Computed values

At the r2SCAN+U level, orthorhombic InTi2RuO5 in Pmma shows an E_f of -2.48 eV per atom.
According to r2SCAN meta-GGA, trigonal Cr2Ge in P-3m1 has an E_f of 0.16 eV per atom.
According to r2SCAN meta-GGA, Nd2MgIrO6 in P21/c has an E_f of -2.73 eV per atom.
At the r2SCAN+D4 level, monoclinic Bi2PoTeSe in P2/m shows an E_f of -0.32 eV per atom.